{"formula": "asymmetric CSL boundary of fcc Cu with an O interstitial, Σ75, 52.2°, (3 -4 0)/(2 -11 10)", "case": "site ranked 2 of 96 by stability with a machine-learned interatomic potential (1 = most stable), 1.04 solute atoms/nm²", "xc": "PBEsol + Landauer transport", "remark": "the same calculation in r2SCAN missed its lab check on pure metals' clean boundaries", "ΔRA relative to the clean boundary [fΩ m²]": 0.107, "resistance–area product (RA) [fΩ m²]": 0.302, "mean reflection coefficient for electrons [%]": 26.1, "Landauer G/A [×10¹⁵ S/m²]": 0.8638}
{"formula": "Ta at the (221)[1-10] Σ9 STGB of bcc Mo", "case": "substituted for Mo, areal solute concentration 3.36 atoms/nm²", "xc": "PBEsol + Landauer transport", "remark": "the same calculation in r2SCAN missed its lab check on pure metals' clean boundaries; may not be converged", "ΔRA relative to the clean boundary [fΩ m²]": -0.137, "resistance–area product (RA) [fΩ m²]": 0.709, "mean reflection coefficient for electrons [%]": 46.8, "Landauer G/A [×10¹⁵ S/m²]": 0.6595}